DFT results

formula, case, method, remark, result
unsupported 6-cation-layer Hf0.5Zr0.5O2 (110) slab cleaved from the tetragonal P42/nmc phase, "alternating Hf/Zr planes, 2 F substituting for each of 2 O per 26 Å² per side, indexed to a 3.6 × 3.6 × 5.2 Å cell", r2SCAN+rVV10, not checked against measurements; the bare film is only metastable; it may have no barrier to the lower form; only metastable, "energy change from the bare film (per O replaced by 2 F, taking up HF and giving off H2O, negative if favorable) -2.913 eV; change in ionisation energy from the bare film (from the bulk band edge, mean of both faces) 0.15 eV"
unsupported 8-cation-layer HfO2 (112) slab cleaved from the tetragonal P42/nmc phase, "Miller indices based on a 3.6 × 3.6 × 5.2 Å unit cell, each surface carrying 3 extra O in peroxide form per 36 Å² cell", r2SCAN on r2SCAN+rVV10 geometries, not checked against measurements; the bare film is only metastable; it may have no barrier to the lower form; only metastable, "energy change from the bare film (per O added as a peroxide, taking up O2, negative if favorable) 0.302 eV"
polar o-phase (Pca21) ZrO2 (011) film with 8 layers of metal ions and vacuum on both sides, "polar c axis, coverage of 2 H2O per 38 Å² on each face", one-shot HSE06 on r2SCAN+rVV10 orbitals and geometries, the same calculation in r2SCAN+rVV10 missed its lab check; includes the effect of the field from its faces' net charge; the bare film is only metastable; it may have no barrier to the lower form; only metastable, "energy change from the bare film (per H2O taken up, negative if favorable) -1.454 eV"